## reaction Zn(C2H5)(acac)* → Zn(acac)* + C2H5* on Ir(111), acac: acetylacetonate
rev-vdW-DF2 results
breaking Zn-C bond distance at the TS: 2.90 angstrom
magnitude of the TS imaginary frequency with the slab atoms held fixed: 34 cm-1
Bader charge on the adsorbate in the transition state (net): 0.35 e
change in forward activation energy on including zero-point energy: -0.02 eV